Within ωB97X-D3(BJ), gaseous ZrCl4(thf) (name: tetrachloro(tetrahydrofuran)zirconium) is found to have a shortest centre–ligand Zr–Cl bond distance of 2.346 angstrom, a max. central atom-ligand distance d(Zr-Cl) of 2.360 angstrom, a Zr–O distance of 2.301 angstrom, a narrowest Cl–Zr–Cl angle of 97 deg, a largest ∠Cl–Zr–Cl of 119 deg and a smallest Cl–Zr–O bond angle of 81 deg.
Within ωB97X-D3(BJ), gaseous ZrCl4(py)⁺ (doublet, cation of: tetrachloro(pyridine)zirconium) is found to have a shortest centre–ligand Zr–Cl bond distance of 2.285 angstrom, a max. central atom-ligand distance d(Zr-Cl) of 2.470 angstrom, a Zr–N distance of 2.252 angstrom, a narrowest Cl–Zr–Cl angle of 62 deg, a largest ∠Cl–Zr–Cl of 123 deg and a smallest Cl–Zr–N bond angle of 83 deg.
gaseous ZrCl4(OMe2) (name: tetrachloro(dimethyl ether)zirconium) was studied in ωB97X-D3(BJ), where its shortest centre–ligand Zr–Cl bond distance equals 2.330 angstrom, its max. central atom-ligand distance d(Zr-Cl) equals 2.358 angstrom, its Zr–O distance equals 2.364 angstrom, its narrowest Cl–Zr–Cl angle equals 96 deg, its largest ∠Cl–Zr–Cl equals 120 deg and its smallest Cl–Zr–O bond angle equals 80 deg.
gaseous ZrCl3(SMe) (name: trichloro(methanethiolato)zirconium) was studied in ωB97X-D3(BJ), where its shortest centre–ligand Zr–Cl bond distance equals 2.315 angstrom, its max. central atom-ligand distance d(Zr-Cl) equals 2.334 angstrom, its Zr–S distance equals 2.365 angstrom, its narrowest Cl–Zr–Cl angle equals 110 deg, its largest ∠Cl–Zr–Cl equals 111 deg and its smallest Cl–Zr–S bond angle equals 106 deg.
gaseous ZrCl3(NHtBu) was studied in PBE0-D3(BJ), where its d_min(Zr-Cl), central atom to ligand equals 2.338 angstrom, its longest Zr-Cl bond length, centre to ligand equals 2.351 angstrom, its Zr-N bond distance, center to ligand equals 1.980 angstrom, its q_IAO of the central Zr equals 1.31 e and its net atomic charge of the central zirconium atom by Bader partitioning equals 2.38 e.
gaseous ZrCl2(NEtMe)⁺ (singlet, rearranged, cation of: dichloro(ethylmethylamido)zirconium) was studied in ωB97X-D3(BJ), where its shortest d(Zr–Cl) equals 2.290 angstrom and its Zr–N distance equals 1.922 angstrom.
Within PBE0-D3(BJ), gaseous ZrCl3(NMe2) is found to have a d_min(Zr-Cl), central atom to ligand of 2.342 angstrom, a longest Zr-Cl bond length, centre to ligand of 2.353 angstrom, a Zr-N bond distance, center to ligand of 1.973 angstrom, a q_IAO of the central Zr of 1.30 e and a net atomic charge of the central zirconium atom by Bader partitioning of 2.36 e.
gaseous ZrCl3(NHMe) (name: trichloro(methylamido)zirconium) was studied in ωB97X-D3(BJ), where its shortest centre–ligand Zr–Cl bond distance equals 2.333 angstrom, its max. central atom-ligand distance d(Zr-Cl) equals 2.346 angstrom, its Zr–N distance equals 1.976 angstrom, its narrowest Cl–Zr–Cl angle equals 109 deg, its largest ∠Cl–Zr–Cl equals 113 deg and its Cl–Zr–N valence angle equals 107 deg.